Crystal & Symmetry & Case & Method & Calculated bandgap [eV] \\
\hline
K$_3$Ce$_3$TiS$_8$ & R$\bar{3}$m & - & DFT-HSE06 & 2.1 \\
KCu$_4$AsS$_4$ & P2$_1$ & on the r2SCAN structure & G0W0@r2SCAN, plus r2SCAN's shift by spin-orbit coupling & 2.2 \\